Simulation summary

| Formula | System | Functional | Remark | Result |
|---|---|---|---|---|
| a-InGaZnO (In:Ga:Zn = 1:1:4) | metal atom (of those within 4 Å) whose 1s level changes most at interstitial H (charge +1) | HSE06 ΔSCF on r²SCAN geometries | not checked against measurements; a learned potential made the glass; some sites include a lasting rearrangement of the glass | Ga 2p ΔBE spread (1σ over the 4 selected sites that are Ga) 0.23 eV; Zn 2p ΔBE spread (1σ over the 14 selected sites that are Zn) 0.40 eV |
| aqueous-phase Si–N bond scission by F⁻/NH4⁺ in the SiN_x model cluster Si(NH2)2(OH)-NH2 | 3 further explicit waters, etchant at 1 mol/L, its parts already together, associative path | ωB97M-V/SMD//B3LYP-D4 | this method missed its lab check | G(reactant complex) − G(separated reactants) at 25 °C 11.7 kJ/mol; activation free energy from the separated reactants to the first transition state (Si–F bond formation) at 25 °C 30.2 kJ/mol; ΔG of the adduct intermediate with respect to the separate reactants at 25 °C -20.8 kJ/mol; G(TS2) − G(separated reactants) for the Si–N bond-breaking step at 25 °C -0.6 kJ/mol; Gibbs energy ΔG of the post-reactive complex relative to the reactants at infinite separation (25 °C) -59.9 kJ/mol |